DFT results

Compound	Symmetry	Method	Remark	Result	measured
orthorhombic Ti-Cu compound TiCu$_{3}$	Pmmn, No. 59	r2SCAN	-	ε$_{2}$^inter(3 eV) 13; ε$_{2}$^inter(5 eV) 8.0	-
orthorhombic La$_{2}$AgSi$_{3}$ (lanthanum silver silicide)	Fmmm, No. 69	r2SCAN	metallic, and in good metals electrons carry most of the heat	B/G ratio 1.50; longitudinal wave speed c$_{L}$ 5.40 km s⁻¹; sound velocity v$_{T}$ (shear mode) 3.20 km s⁻¹; average elastic wave velocity v$_{m}$ 3.55 km s⁻¹; Debye temperature 373 K; κ$_{L}$,min 0.82 W/(m·K)	-
orthorhombic Y-Co compound YCo$_{3}$	Pmmn, No. 59	HSE06	-	theoretical band gap E$_{g}$ 0.00 eV	-
SrCaPdZn	R3m	r2SCAN+rVV10	-	N_4d(E$_{F}$) of Sr in states/(eV·Sr atom) 0.60; N_3d(E$_{F}$) of Ca in states/(eV·Ca atom) 0.42; N_4d(E$_{F}$) of Pd in states/(eV·Pd atom) 0.11; N_3d(E$_{F}$) of Zn in states/(eV·Zn atom) 0.006	-
hexagonal LuCuSi (lutetium copper silicide)	P6$_{3}$/mmc, No. 194	r2SCAN	metallic, and in good metals electrons carry most of the heat	B/G ratio 1.62; longitudinal wave speed c$_{L}$ 4.76 km s⁻¹; sound velocity v$_{T}$ (shear mode) 2.77 km s⁻¹; average elastic wave velocity v$_{m}$ 3.07 km s⁻¹; Debye temperature 353 K; κ$_{L}$,min 0.85 W/(m·K)	-
monoclinic MgVP$_{4}$O$_{12}$	C2/c, No. 15	r2SCAN+U	-	electron density-of-states effective mass 0.34 m0; effective conduction band density of states (300 K) 4.9e+18 cm^-3; CB1–CB2 separation within the CBM spin channel 0.61 eV; energy offset to the CBM of the other spin channel 0.09 eV; effective mass (holes) 13 m0; hole density-of-states effective mass 8.4 m0	-
SrHfBi2	R-3m	r2SCAN+rVV10	-	stiffness matrix element C$_{11}$ 92.1 GPa; stiffness matrix element C$_{12}$ 26.2 GPa; stiffness matrix element C$_{13}$ 39.3 GPa; stiffness matrix element C$_{33}$ 83.9 GPa; stiffness matrix element C$_{44}$ 45.4 GPa; stiffness matrix element C$_{14}$ 19.5 GPa	-
monoclinic Na$_{2}$TcI$_{8}$ (sodium technetium iodide)	C2/m, No. 12	r2SCAN+rVV10	-	E$_{f}$ -0.55 eV/atom	-
tetragonal V$_{3}$P (vanadium phosphide)	P4$_{2}$/n, No. 86	r2SCAN	-	EFG V$_{zz}$ (P) 2.67 ×10²¹ V/m²; P-site field-gradient asymmetry parameter 0.46	-
orthorhombic Rh-Pt-Cu compound Rh$_{5}$Pt$_{6}$Cu	Immm, No. 71	r2SCAN	-	DOS at the Fermi level 1.33 per eV per atom	-
monoclinic Na-Au-Sn compound Na$_{3}$Au$_{2}$Sn$_{4}$	C2/m, No. 12	r2SCAN	-	ħω_p (intraband, unscreened) 3.22 eV; smallest eigenvalue of the unscreened plasma frequency tensor 2.03 eV; lowest plasmon energy 11.60 eV; solar energy absorption of an opaque layer 49 %; visible transmittance T$_{vis}$ at a film thickness of 10 nm 16 %; hyperbolic window width 0.04 eV	-
cubic Fr$_{2}$TlCuBr$_{6}$ (francium thallium copper bromide)	Fm$\bar{3}$m, No. 225	r2SCAN+rVV10	-	ε$_{2}$^inter(3 eV) 0.85; ε$_{2}$^inter(5 eV) 2.0	-
paraelectric strontium bismuth tantalum oxide	I4/mmm, No. 139	HSE06	-	theoretical smallest direct band-gap energy E$_{g}$,dir 4.12 eV; theoretical electronic band gap E$_{g}$ with SOC included 3.16 eV; theoretical minimum vertical band gap in the presence of SOC 3.56 eV	SrBi2Ta2O9 (Cmc21): band gap = 3.94 eV (photoconductivity)
orthorhombic Hf-Nb-Rh compound Hf$_{2}$NbRh$_{5}$	Pbam, No. 55	r2SCAN	-	color coordinate L* 77; CIELAB a* 0.00; b* value 1; chroma C* 1	-
Ca3Ni2Al2	Pbcm	r2SCAN	-	E$_{f}$ -0.29 eV/atom	-
hexagonal Hf-Ni-Ga compound HfNiGa	P$\bar{6}$2c, No. 190	r2SCAN	-	shortest Ni–Ga bond length 2.45 Å; shortest Hf–Ni bond length 2.64 Å	-